{"compound": "α-aluminium oxide", "system": "Ni in an interstitial position (Ni_{i}), charge -1, spin 1/2, about C1 symmetry, nucleus: Al with 5 O at 1.83 to 2.07 Å and 1 Ni at 2.28 Å, 2.28 Å from the atom with the most spin", "method": "DFT-HSE06", "remark": "this charge is never the stable one; the isotropic part lacks core polarization", "isotropic component of the aluminum-27 hyperfine interaction [MHz]": 456, "²⁷Al dipolar hyperfine coupling b (A∥ = a_iso + 2b) [MHz]": 12.9}
{"compound": "aluminium nitride", "system": "complex of S on the N site and C on the N site (SN–CN), charge +1, spin 1/2, about Cs symmetry, nucleus: Al with 2 N at 1.84 Å, 1 C at 1.94 Å and 1 S at 2.30 Å, 1.94 Å from the atom with the most spin", "method": "DD-PBE0 on HSE06 geometries", "remark": "the isotropic part lacks core polarization", "isotropic component of the aluminum-27 hyperfine interaction [MHz]": 39.0, "²⁷Al dipolar hyperfine coupling b (A∥ = a_iso + 2b) [MHz]": 9.20}